{"formula": "YScAu2O6", "sg": "#10", "xc": "AM05", "remark": "doubtful: the gap is so narrow that the bands may be inverted", "m_h* (harmonic average over directions) [m0]": 0.958}
{"formula": "LiHfPtIn", "sg": "#216", "xc": "TASK", "m_h* (harmonic average over directions) [m0]": 0.506}
{"formula": "Ca6SSe3Te2", "sg": "#12", "xc": "DFT (r2SCAN)", "m_h* (harmonic average over directions) [m0]": 0.422}
{"formula": "RbKZn2As2", "sg": "P-3m1", "xc": "DFT (r2SCAN)", "m_h* (harmonic average over directions) [m0]": 0.132}
{"formula": "CaCdF4", "sg": "#59", "case": "SL with (m, n) = (2, 2)", "xc": "DFT (r2SCAN)", "remark": "doubtful", "m_h* (harmonic average over directions) [m0]": 2.796}
{"formula": "Cs2SrZnBr6", "sg": "#225", "xc": "AM05+U", "remark": "doubtful", "m_h* (harmonic average over directions) [m0]": 1.348}
{"formula": "NaSrAlH6", "sg": "#216", "xc": "DFT (r2SCAN)", "m_h* (harmonic average over directions) [m0]": 0.651}
{"formula": "GaY4N5", "sg": "#44", "xc": "mBEEF", "m_h* (harmonic average over directions) [m0]": 2.454}